We ran r2SCAN+rVV10 on In1 S3 Tl1 Zn1 (P2<sub>1</sub>/m) and found that its heat of formation is -0.72 eV atom⁻¹.

We ran r²SCAN on Ru2 Sn3 Y3 (C2/m) and found that its heat of formation is -0.57 eV atom⁻¹.

When NbPd6Ag5 (Cmmm) is calculated with r²SCAN, the heat of formation is -0.16 eV atom⁻¹.

When CrPaRuO6 (P-31c) is calculated with r2SCAN+U, the heat of formation is -2.42 eV atom⁻¹.

When Y3Pd2Sn3 (Cmcm) is calculated with r²SCAN, the heat of formation is -0.95 eV atom⁻¹.

When Au2 Ca1 Sc1 Si2 (P-6m2) is calculated with r²SCAN, the heat of formation is -0.76 eV atom⁻¹.

When Au1 Pd2 W1 (R-3m) is calculated with r²SCAN, the heat of formation is 0.00 eV atom⁻¹.

When C<sub>8</sub>H<sub>10</sub>N<sub>8</sub>O<sub>4</sub>Zn<sub>2</sub> (C2/c) is calculated with r2SCAN+rVV10, the heat of formation is -0.41 eV atom⁻¹.

When Al2 Au2 Ba3 (Immm) is calculated with r²SCAN, the heat of formation is -0.53 eV atom⁻¹.

We ran r²SCAN on Co1 Sc5 Zn4 (P4/mmm) and found that its heat of formation is -0.39 eV atom⁻¹.

When Al2 Ni1 Si1 (P-3m1) is calculated with r²SCAN, the heat of formation is -0.31 eV atom⁻¹.

We ran r²SCAN on RbRhTeO6 (P312) and found that its heat of formation is -1.12 eV atom⁻¹.

When F8 Li2 Pu1 U1 (I-4) is calculated with r2SCAN+U, the heat of formation is -3.77 eV atom⁻¹.

We ran r²SCAN on Mo13 W3 (Amm2) and found that its heat of formation is 0.00 eV atom⁻¹.

When Li1 Sb2 Se6 Tl3 (C2/m) is calculated with r2SCAN+rVV10, the heat of formation is -0.47 eV atom⁻¹.

When Li2PbZrF8 (I-4) is calculated with r²SCAN, the heat of formation is -3.40 eV atom⁻¹.

When Ag1 F9 Ni2 Rb3 (C2/m) is calculated with r2SCAN+U, the heat of formation is -2.45 eV atom⁻¹.

We ran r²SCAN on O12 Pb1 Rb4 U3 (Im-3m) and found that its heat of formation is -2.81 eV atom⁻¹.

We ran r²SCAN on Au2 Na4 P1 Sb1 (Amm2) and found that its heat of formation is -0.55 eV atom⁻¹.

When C<sub>5</sub>H<sub>8</sub>N<sub>6</sub>O (P2<sub>1</sub>/c) is calculated with r2SCAN+rVV10, the heat of formation is -0.22 eV atom⁻¹.

When Al1 Mo2 Ti1 (F-43m) is calculated with r²SCAN, the heat of formation is -0.22 eV atom⁻¹.

When As1 Cu1 O4 Tl2 (P2<sub>1</sub>/c) is calculated with r²SCAN, the heat of formation is -1.08 eV atom⁻¹.

We ran r²SCAN on barium monogermanide (Cmcm) and found that its heat of formation is -0.72 eV atom⁻¹.

We ran r2SCAN+U on Ca1 Co2 Fe6 O24 Sr7 (Amm2) and found that its heat of formation is -2.13 eV atom⁻¹.

When Ba1 Cl3 H1 (P2<sub>1</sub>/c) is calculated with r2SCAN+rVV10, the heat of formation is -2.03 eV atom⁻¹.

We ran r²SCAN on Ir2 Ru1 (I4/mmm) and found that its heat of formation is -0.04 eV atom⁻¹.

We ran r²SCAN on Pd2HfSn (Pmmn) and found that its heat of formation is -0.71 eV atom⁻¹.

We ran r²SCAN on Ni2 Pd1 Pt1 V1 (P2<sub>1</sub>/m) and found that its heat of formation is -0.24 eV atom⁻¹.

We ran r²SCAN on Y2Al2Sn (Cmmm) and found that its heat of formation is -0.60 eV atom⁻¹.

We ran r2SCAN+rVV10 on SbTeCl (P3m1) and found that its heat of formation is -0.56 eV atom⁻¹.

When Bi2 Cl1 Cr1 Se4 (C2/m) is calculated with r2SCAN+rVV10, the heat of formation is -0.71 eV atom⁻¹.

We ran r²SCAN on Ca3Th2ZrP6 (C2/m) and found that its heat of formation is -1.56 eV atom⁻¹.